Computed values

cubic Laves phase HoIr2
functional: PBE
remark: 4f moments left out
net magnetic moment: 0.0 μB per atom
observed: saturation moment per atom 2.5 μB (MgCu2 type)

tetragonal FeNiP [P4/nmm]
functional: r2SCAN+rVV10
formation energy: -0.4 eV per atom

orthorhombic CuHgSBr [Pmma]
functional: HSE06+D3
computed band gap: 2.0 eV

tetragonal LuMn4Ge2 [P42/mnm]
functional: r2SCAN
volume: 16 Å³ per atom

Y4CF6 [P42/nmc]
functional: r2SCAN
net magnetic moment: 0.0 μB per atom

monoclinic Ni6Fe3Si3O16 [C2]
functional: r2SCAN
volume: 10 Å³ per atom

CsCuF4 [P4/mmm]
functional: r2SCAN
net magnetic moment: 0.0 μB per atom

tetragonal CaYPdCu [P4/nmm]
functional: r2SCAN
formation energy: -0.5 eV per atom

monoclinic Fe4GeAs3 [Pm]
functional: r2SCAN
volume: 14 Å³ per atom

cubic Ca3NF3 [Pm-3m]
functional: r2SCAN
density: 2.91 g/cm³
energy above competing phases: 33 meV/atom
cohesive energy: 5.03 eV/atom

hexagonal Ce3Cu3Ge2Si [P-62m]
functional: r2SCAN
largest atomic moment: 0.92 μB
size of the spin polarisation at Fermi level: 79 %

Zr2As [P63/mmc]
functional: r2SCAN
formation energy: -0.7 eV per atom